Calculated properties

Formula  Space group  Case  Functional  Remark  Result
orthorhombic AlInN$_{2}$(100) [wurtzite (11-20)] with a cubic ZnSe(100) overlayer  -  -  r2SCAN+rVV10  -  work of separation (WoS) 1.60 J/m^2; shortest film–substrate distance 1.92 Å; potential step due to the interface dipole 0.110 eV
trigonal La$_{2}$O$_{3}$(0001) with a tetragonal AlInP$_{2}$(100) [zincblende (110)] overlayer  -  -  r2SCAN+rVV10  -  work of separation (WoS) 1.52 J/m^2; shortest film–substrate distance 1.75 Å; potential step due to the interface dipole 1.80 eV
orthorhombic AlO$_{2}$H(100) with a cubic NaF(100) overlayer, coincidence cell 2  -  -  r2SCAN+rVV10  -  work of separation (WoS) 0.397 J/m^2; shortest film–substrate distance 1.62 Å; potential step due to the interface dipole -0.837 eV
cubic ZnS(110)/rhombohedral ZnSnF$_{6}$(01$\bar{1}$2)  -  -  r2SCAN+rVV10 with HSE06 band edges  -  VBO (film − the substrate) 3.92 eV; CBO (film − the substrate) 1.00 eV
tetragonal AgAuF$_{4}$(101) with a trigonal BeF$_{2}$(10$\bar{1}$0) overlayer  -  -  r2SCAN+rVV10  -  work of separation (WoS) 0.639 J/m^2; shortest film–substrate distance 1.60 Å; potential step due to the interface dipole 0.508 eV
Al0.625Ga0.375N/GaN on Al0.625Ga0.375N(10−10)  -  -  HSE06 + SOC  -  CBO (second layer − the first layer) -0.667 eV; computed E$_{g}$(first layer) 4.62 eV; computed E$_{g}$(second layer) 3.40 eV
Y3Co2Te2  P-3m1  -  r2SCAN+rVV10  the crystal is unstable  exothermicity of the reaction with Mg(s) 0.06 eV per Mg atom
(100) tetragonal NaSr$_{2}$CuTi$_{2}$Ta$_{2}$O$_{12}$ surface  P4$_{2}$/n  -  r2SCAN  may be polar  γ$_{surf}$ 1.17 J/m^2
bilayer PbF4  -  -  r2SCAN+rVV10  -  reversible work of separation per unit interface area 0.425 J/m^2; shear stiffness 35.3 GPa/nm; interlayer gap d$_{gap}$ (nucleus to nucleus) -0.095 Å
P4/nmm NdOCl(001) on F-43m ZnTe(100)  -  -  r2SCAN+rVV10 with HSE06 band edges  4f levels left out  VBO (film − the substrate) -3.11 eV; CBO (film − the substrate) 0.791 eV
hexagonal BeO(10$\bar{1}$0) with a fcc Pd(100) overlayer, coincidence cell 4  -  -  r2SCAN+rVV10 with HSE06 band edges  this method failed a lab check: a barrier's change between two metals on one substrate  E$_{c}$ − E$_{F}$ at the interface 5.65 eV; E$_{F}$ − E$_{v}$ at the interface 3.94 eV
(110) orthorhombic Mg$_{2}$ZnSeS$_{2}$ surface  Cmc2$_{1}$  -  r2SCAN  -  ionization energy 6.65 eV
amorphous Al$_{2}$Be$_{2}$O$_{5}$ gate dielectric on GaN  -  -  r2SCAN  a learned potential made the glass  density of the dielectric 2.59 g/cm3; high-frequency dielectric constant of the insulator 2.56
In2Se3-oct/HfNI heterobilayer  -  -  r2SCAN+rVV10  unreliable, as it has next to no gap  E$_{b}$ 15.1 meV Å⁻²; interlayer distance 3.64 Å
tetragonal La$_{5}$P$_{4}$Br  I4/m  -  r2SCAN+rVV10  -  first-stage gravimetric Al uptake capacity 1.0 %
orthorhombic zirconium tantalum carbide (ZrTa$_{2}$C$_{2}$)  Immm  (001) face  r2SCAN  -  electron work function 2.57 eV